First-principles data

[PBEsol] Sc3ZrN4 (Cmmm): resistivity ρ at 300 K = 10.5 uOhm cm
[PBEsol] NbMo (Amm2): resistivity ρ at 300 K = 5.5 uOhm cm
[PBEsol] WGeSi (I4mm): resistivity ρ at 300 K = 16.0 uOhm cm
[r2SCAN] Pt3In (Cmmm): resistivity ρ at 300 K = 12.4 uOhm cm
[r2SCAN] Ti2PtCuIn2 (P-6m2): resistivity ρ at 300 K = 43.8 uOhm cm
[r2SCAN] NiCo2Si2 (P3m1), on the lattice of NiCo2Ge2: resistivity ρ at 300 K = 22.9 uOhm cm
[PBEsol] Y4SbS3 (Cmmm): resistivity ρ at 300 K = 39.9 uOhm cm
[r2SCAN] Zr4AuGe (I422): resistivity ρ at 300 K = 119.8 uOhm cm